First-principles data

Sr3Ga3SbSi2O14 in P321; DFT-r2SCAN; powder SHG coefficient 0.59 pm/V; maximum second-order NLO coefficient d for co-polarized fundamental and SH waves 0.85 pm/V; Miller's rule coefficient Δ 0.064 pm/V
ZnGa2Te3Se in P1; DFT-r2SCAN; powder SHG coefficient 71.1 pm/V; maximum second-order NLO coefficient d for co-polarized fundamental and SH waves 114 pm/V; Miller's rule coefficient Δ 0.162 pm/V
InSnF3 in Cm; DFT-r2SCAN; powder SHG coefficient 9.80 pm/V; maximum second-order NLO coefficient d for co-polarized fundamental and SH waves 16.6 pm/V; Miller's rule coefficient Δ 0.270 pm/V
YInO3 in P63cm; DFT-r2SCAN; powder SHG coefficient 0.72 pm/V; maximum second-order NLO coefficient d for co-polarized fundamental and SH waves 0.82 pm/V; Miller's rule coefficient Δ 0.025 pm/V
Sr2MgGe2O7 in P-421m; DFT-r2SCAN; powder SHG coefficient 0.13 pm/V; maximum second-order NLO coefficient d for co-polarized fundamental and SH waves 0.18 pm/V; Miller's rule coefficient Δ 0.019 pm/V
ZnSiAsP in I212121; DFT-r2SCAN; powder SHG coefficient 57.1 pm/V; maximum second-order NLO coefficient d for co-polarized fundamental and SH waves 78.0 pm/V; Miller's rule coefficient Δ 0.074 pm/V
K2ZnP4O12 in Cc; DFT-r2SCAN; powder SHG coefficient 0.13 pm/V; maximum second-order NLO coefficient d for co-polarized fundamental and SH waves 0.26 pm/V; Miller's rule coefficient Δ 0.044 pm/V
Na2CdSnS4 in I-4; DFT-r2SCAN; powder SHG coefficient 7.80 pm/V; maximum second-order NLO coefficient d for co-polarized fundamental and SH waves 10.7 pm/V; Miller's rule coefficient Δ 0.230 pm/V
Se2S in P1; DFT-r2SCAN; powder SHG coefficient 10.4 pm/V; maximum second-order NLO coefficient d for co-polarized fundamental and SH waves 21.2 pm/V; Miller's rule coefficient Δ 0.084 pm/V
AlSbSe3 in Cmc21; DFT-r2SCAN; powder SHG coefficient 25.2 pm/V; maximum second-order NLO coefficient d for co-polarized fundamental and SH waves 35.6 pm/V; Miller's rule coefficient Δ 0.065 pm/V
ZnAlAsS in R3m; DFT-r2SCAN; powder SHG coefficient 16.2 pm/V; maximum second-order NLO coefficient d for co-polarized fundamental and SH waves 23.0 pm/V; Miller's rule coefficient Δ 0.085 pm/V
Mg2HgCdS4 in I-42m; DFT-r2SCAN; powder SHG coefficient 10.0 pm/V; maximum second-order NLO coefficient d for co-polarized fundamental and SH waves 13.7 pm/V; Miller's rule coefficient Δ 0.155 pm/V
Na3VO4·3H2O in R3; DFT-r2SCAN; powder SHG coefficient 1.61 pm/V; maximum second-order NLO coefficient d for co-polarized fundamental and SH waves 2.35 pm/V; Miller's rule coefficient Δ 0.362 pm/V
beryllium sulfide in R3m; DFT-r2SCAN; powder SHG coefficient 2.07 pm/V; maximum second-order NLO coefficient d for co-polarized fundamental and SH waves 3.22 pm/V; Miller's rule coefficient Δ 0.034 pm/V
HgZn2Te3 in Cc; DFT-r2SCAN; powder SHG coefficient 107 pm/V; maximum second-order NLO coefficient d for co-polarized fundamental and SH waves 150 pm/V; Miller's rule coefficient Δ 0.186 pm/V
BaSrZn2O2Te2 in P3m1; DFT-r2SCAN; powder SHG coefficient 3.46 pm/V; maximum second-order NLO coefficient d for co-polarized fundamental and SH waves 6.92 pm/V; Miller's rule coefficient Δ 0.039 pm/V
Ba2HfZrN4 in P4mm; DFT-r2SCAN; powder SHG coefficient 4.93 pm/V; maximum second-order NLO coefficient d for co-polarized fundamental and SH waves 8.90 pm/V; Miller's rule coefficient Δ 0.028 pm/V
ordered Hf0.875Ti0.125O2 in P1; DFT-r2SCAN; powder SHG coefficient 4.95 pm/V; maximum second-order NLO coefficient d for co-polarized fundamental and SH waves 8.87 pm/V; Miller's rule coefficient Δ 0.081 pm/V
SrGeN2 in I-42d; DFT-r2SCAN; powder SHG coefficient 9.36 pm/V; maximum second-order NLO coefficient d for co-polarized fundamental and SH waves 12.8 pm/V; Miller's rule coefficient Δ 0.120 pm/V
gallium(III) telluride in Cc; DFT-r2SCAN; powder SHG coefficient 149 pm/V; maximum second-order NLO coefficient d for co-polarized fundamental and SH waves 293 pm/V; Miller's rule coefficient Δ 0.208 pm/V
LaCu2ScO2Se2 in P4mm; DFT-r2SCAN; powder SHG coefficient 28.0 pm/V; maximum second-order NLO coefficient d for co-polarized fundamental and SH waves 33.1 pm/V; Miller's rule coefficient Δ 0.077 pm/V
BaAg2HfSe4 in I222; DFT-r2SCAN; powder SHG coefficient 13.6 pm/V; maximum second-order NLO coefficient d for co-polarized fundamental and SH waves 18.6 pm/V; Miller's rule coefficient Δ 0.069 pm/V
CuZn2AlTe4 in I-42m; DFT-r2SCAN; powder SHG coefficient 38.9 pm/V; maximum second-order NLO coefficient d for co-polarized fundamental and SH waves 53.2 pm/V; Miller's rule coefficient Δ 0.103 pm/V
BiMg2AlO6 in R3; DFT-r2SCAN; powder SHG coefficient 6.73 pm/V; maximum second-order NLO coefficient d for co-polarized fundamental and SH waves 8.51 pm/V; Miller's rule coefficient Δ 0.198 pm/V